Formula  Space group  Method  Remark  Formation energy [eV atom⁻¹]
Cr3Ta2CN4  P3m1  PBE  -  -0.5
LuBe2N2Cl  P-6m2  MS2  -  -1.1
PbGeBiAs  R3m  rev-vdW-DF2  -  0.1
LaMn4P4 (lanthanum manganese phosphide)  I4/m  PBE  -  -0.7
Ge5SiN8  R-3m  PBE  -  -0.1
MnHfF6 (manganese hafnium fluoride)  Fm-3m  PBE  -  -3.3
BaSrHf2O6 (barium strontium hafnium oxide)  Amm2  PBE  doubtful  -3.4
Fe4CoNi3 intermetallic  P4mm  revPBE  doubtful: it includes the strain energy of another functional's geometry  0.0
AlPbSiH  P3m1  rVV10  -  0.2
MoTiN2 (molybdenum titanium nitride)  P4/mmm  LDA  -  -1.4
Janus SnSSe  P3m1  PBE+rVV10L  doubtful: it includes the strain energy of another functional's geometry  -0.4
GaB3P4  Cm  PBEsol  -  -0.3